p(2×1)-O/Mo(110) (0.5 ML, threefold hollow), C atom (in CO; bonded to O, and to 2 Mo of the surface) of reacted Mo(CO)6 (split into C5MoO5 (on Mo and O) and CO (on Mo)), adsorbed at a surface density of 0.89 × 10¹⁴ per cm²; RPBE ΔSCF on r2SCAN+rVV10 geometries (remark: its lab check passed, but had no case like this; other products may be lower); core-level C 1s binding energy (from the Fermi level, calibrated to one measured line): 285.10 eV
amorphous Al2O3 between Ru(0001) electrodes, mean line of the regular Al atoms 3 to 5.5 Å from the metal in the amorphous Al2O3 in a stack; PBEsol ΔSCF on r2SCAN geometries (remark: one small model of the interface; the stack has a lower, rebuilt form; the oxide's binding energies are probably too high); core-level Al 2p binding energy (from the Fermi level, calibrated to one measured line): 74.75 eV
the reaction AlH(CH3O)* → AlH* + CH3O* on Al-terminated Al3Ta(110); RPBE//rev-vdW-DF2 (remark: this method puts whole depositions too far uphill); reaction energy (each species adsorbed separately): 0.62 eV
clean monoclinic HfO₂(001), ordered monolayer of the alcohol C8H18O (R-OH → RO* + H*, R = octyl, H* on a surface anion); rev-vdW-DF2 (remark: not checked against measurements; a small difference, which magnifies errors); reaction energy per added molecule (on going from 2.53 to 3.79 per nm², negative if favourable): -2.5 eV
amorphous Al₂O₃ with 7.2 OH groups/nm², C atom (bonded to H and 2 C; one of 5 alike) of intact adsorbed aniline, adsorbed at a surface density of 0.90 × 10¹⁴ per cm²; r2SCAN+rVV10 (remark: one small patch, and a learned potential made the glass; the surface is metastable, as it has a lower form); bond length C-H: 1.08 Å; bond length C-C: 1.39 Å; height above the adsorbate-free surface's top heavy atom: 0.3 Å
gas-phase protolysis Mo(CH2CHCH2)Cp(CO)2 + N2H4 → Mo(NH2NH)Cp(CO)2 + CH3CHCH2; transition-state theory with Eckart tunneling on ωB97M-V//ωB97X-D3(BJ) (remark: this method missed its lab check on rates); log10 of the rate constant in cm³ molecule⁻¹ s⁻¹ (100 °C, high-pressure limit): -30.7; log10 of the rate constant in cm³ molecule⁻¹ s⁻¹ (200 °C, high-pressure limit): -27.2; log10 of the rate constant in cm³ molecule⁻¹ s⁻¹ (300 °C, high-pressure limit): -25.0; log10 of the rate constant in cm³ molecule⁻¹ s⁻¹ (400 °C, high-pressure limit): -23.3
O vacancy with added N near the interface of amorphous HfO2 on monolayer WSe2, a-HfO₂ side of interface 1, d = 2.0 Å; HISS (remark: one site in one model; the defect moves or rebonds away from this site; includes a wider rearrangement of the stack; a lower structure may be missing; not checked against measurements); binding energy (positive if bound) relative to a free N atom (Fermi level at the VBM of monolayer WSe2): 2.82 eV; binding energy (positive if bound) relative to a free N atom (Fermi level at mid-gap of monolayer WSe2): 5.11 eV; binding energy (positive if bound) relative to a free N atom (Fermi level at the CBM of monolayer WSe2): 7.84 eV
gas-phase reaction Ga(NMe2)3 + HF → GaF(NMe2)2 + HNMe2; r2SCAN-D4//PBE0-D3(BJ) (remark: not checked against measurements); reaction enthalpy at 298 K: -65.4 kJ/mol
gas-phase reaction Sr(allyl)2 → Sr(allyl) + allyl; a collision-limit estimate on PBE0-D3(BJ) (remark: not checked against measurements); log10 of an upper bound on the high-pressure rate constant in s⁻¹ (200 °C): -6.1; log10 of an upper bound on the high-pressure rate constant in s⁻¹ (300 °C): -1.7; log10 of an upper bound on the high-pressure rate constant in s⁻¹ (400 °C): 1.4
monoclinic ZrO2 (P21/c), Sn migration by the vacancy mechanism, path: the lowest for long-range travel along one line, on Zr's site, paired with a vacancy of Zr, charge -4; DFT-PBEsol (remark: not checked against measurements); migration barrier: 2.19 eV
gas-phase reaction HfCl(NMe2)3 → Hf(NMe2)3 + Cl; a collision-limit estimate on PBE0-D3(BJ) (remark: not checked against measurements); log10 of an upper bound on the high-pressure rate constant in s⁻¹ (200 °C): -42.3; log10 of an upper bound on the high-pressure rate constant in s⁻¹ (300 °C): -31.9; log10 of an upper bound on the high-pressure rate constant in s⁻¹ (400 °C): -24.6
amorphous InGaZnO4, O atom (bonded to 1 In, 1 Ga and 1 Zn; 3.03 Å from the defect) at an O vacancy holding one H (charge +1; as H on metal; the missing O was bonded to 3 In and 1 Zn; nearest metals In at 2.1 Å, In at 2.3 Å, In at 2.4 Å, Zn at 2.4 Å and Zn at 3.0 Å); HSE06 on r2SCAN geometries (remark: such values missed their lab check; a learned potential made the glass); quadrupole coupling C_Q of ¹⁷O: -4.20 MHz